First-principles data

cubic Sr2RuH6 (Fm-3m, No. 225) / a fit to the RPA's screening (on r²SCAN's bands) / range-separation parameter μ 1.32 Å⁻¹
PbSeO3 (P21/m) / a fit to the RPA's screening (on r²SCAN's bands) / range-separation parameter μ 1.32 Å⁻¹
orthorhombic silicon monotelluride (SiTe) (Cmc21, No. 36) / a fit to the RPA's screening (on r²SCAN's bands) / range-separation parameter μ 1.17 Å⁻¹
monoclinic Bi4As4O11S (Pc, No. 7) / a fit to the RPA's screening (on r²SCAN's bands) / range-separation parameter μ 1.29 Å⁻¹
tetragonal Ba2MoO5 (I4cm, No. 108) / a fit to the RPA's screening (on r²SCAN's bands) / range-separation parameter μ 1.32 Å⁻¹
MgBe3Se4 (P-43m) / a fit to the RPA's screening (on r²SCAN's bands) / range-separation parameter μ 1.23 Å⁻¹
SrGeO3 (P-1) / a fit to the RPA's screening (on r²SCAN's bands) / range-separation parameter μ 1.36 Å⁻¹
tetragonal MgBeTe2 (I-42d, No. 122) / a fit to the RPA's screening (on r²SCAN's bands) / range-separation parameter μ 1.15 Å⁻¹
orthorhombic Cs4NiPdSbP3 (Amm2, No. 38) / a fit to the RPA's screening (on r²SCAN's bands) / range-separation parameter μ 1.13 Å⁻¹
trigonal SrMg5P4 (P-3m1, No. 164) / a fit to the RPA's screening (on r²SCAN's bands) / range-separation parameter μ 1.18 Å⁻¹
cubic Ga4SbAs3 (P-43m, No. 215) / a fit to the RPA's screening (on r²SCAN's bands) / range-separation parameter μ 1.18 Å⁻¹
orthorhombic K3TeSe2Cl (Amm2, No. 38) / a fit to the RPA's screening (on r²SCAN's bands) / range-separation parameter μ 1.16 Å⁻¹
tetragonal ZnGa2SnP4 (I-4, No. 82) / a fit to the RPA's screening (on r²SCAN's bands) / range-separation parameter μ 1.23 Å⁻¹
HP-bismuth sesquioxide / a fit to the RPA's screening (on r²SCAN's bands) / range-separation parameter μ 1.32 Å⁻¹
delafossite copper aluminum dioxide (R-3m, No. 166) / a fit to the RPA's screening (on r²SCAN's bands) / range-separation parameter μ 1.40 Å⁻¹
diamond cubic Si (Fd-3m) / a fit to the RPA's screening (on r²SCAN's bands) / range-separation parameter μ 1.23 Å⁻¹
tetragonal zirconium(IV) silicate (ZrSiO4) (I41/amd, No. 141) / a fit to the RPA's screening (on r²SCAN's bands) / range-separation parameter μ 1.46 Å⁻¹
orthorhombic gallium orthovanadate (GaVO4) (C2221, No. 20) / a fit to the RPA's screening (on r²SCAN's bands) / range-separation parameter μ 1.25 Å⁻¹
tetragonal lanthanum orthovanadate (I41/amd, No. 141) / a fit to the RPA's screening (on r²SCAN's bands) / range-separation parameter μ 1.35 Å⁻¹
rhombohedral LaSn6Ru3IrTe6 (R-3, No. 148) / a fit to the RPA's screening (on r²SCAN's bands) / range-separation parameter μ 1.29 Å⁻¹
monoclinic Zn2HfTiN4 (Pc, No. 7) / a fit to the RPA's screening (on r²SCAN's bands) / range-separation parameter μ 1.44 Å⁻¹
orthorhombic dialuminum trisulfide (Al2S3) (Imm2, No. 44) / a fit to the RPA's screening (on r²SCAN's bands) / range-separation parameter μ 1.23 Å⁻¹
BaSrScGaO5 (Cc) / a fit to the RPA's screening (on r²SCAN's bands) / range-separation parameter μ 1.39 Å⁻¹
orthorhombic AcAlN2 (P212121, No. 19) / a fit to the RPA's screening (on r²SCAN's bands) / range-separation parameter μ 1.36 Å⁻¹
orthorhombic Zn3Te2S (Cmc21, No. 36) / a fit to the RPA's screening (on r²SCAN's bands) / range-separation parameter μ 1.20 Å⁻¹
monoclinic Cu2B2SeS3 (C2, No. 5) / a fit to the RPA's screening (on r²SCAN's bands) / range-separation parameter μ 1.37 Å⁻¹
tetragonal Cd2SiTe4 (I-4, No. 82) / a fit to the RPA's screening (on r²SCAN's bands) / range-separation parameter μ 1.16 Å⁻¹
tetragonal InAl4Sb5 (I-4, No. 82) / a fit to the RPA's screening (on r²SCAN's bands) / range-separation parameter μ 1.12 Å⁻¹
orthorhombic Be7SiN6 (C222, No. 21) / a fit to the RPA's screening (on r²SCAN's bands) / range-separation parameter μ 1.50 Å⁻¹
monoclinic Ag2In2SeS3 (C2, No. 5) / a fit to the RPA's screening (on r²SCAN's bands) / range-separation parameter μ 1.22 Å⁻¹
monoclinic barium selenite (BaSeO3) (Cc, No. 9) / a fit to the RPA's screening (on r²SCAN's bands) / range-separation parameter μ 1.36 Å⁻¹
BiNbO2(SeO3)2 (Aem2) / a fit to the RPA's screening (on r²SCAN's bands) / range-separation parameter μ 1.35 Å⁻¹